{"formula": "BiPd2O4", "sg": "I41/a", "xc": "r2SCAN", "O 2p PDOS per atom integrated over occupied states": 4.9, "occupied O 2p band center relative to the Fermi level [eV]": -4.11}
{"formula": "Nb5Rh4Cu", "sg": "P4/mmm", "xc": "r2SCAN", "Nb 4d PDOS per atom integrated over occupied states": 4.2, "occupied Nb 4d band center relative to the Fermi level [eV]": -2.38, "Rh 4d PDOS per atom integrated over occupied states": 8.2, "occupied Rh 4d band center relative to the Fermi level [eV]": -2.98, "Cu 3d PDOS per atom integrated over occupied states": 9.6, "occupied Cu 3d band center relative to the Fermi level [eV]": -3.40}
{"formula": "Cs2SiOSe2", "sg": "C2/m", "xc": "r2SCAN+rVV10", "Se 4p PDOS per atom integrated over occupied states": 4.9, "occupied Se 4p band centre relative to the VBM [eV]": -1.03}
{"formula": "K2Li2ThTe4", "sg": "C2/m", "xc": "r2SCAN+rVV10", "K 3p PDOS per atom integrated over occupied states": 6.0, "occupied K 3p band centre relative to the VBM [eV]": -13.63, "Th 6d PDOS per atom integrated over occupied states": 2.4, "Th 5f PDOS per atom integrated over occupied states": 0.6, "occupied Th 5f band centre relative to the VBM [eV]": -0.75, "Te 5s PDOS per atom integrated over occupied states": 1.7}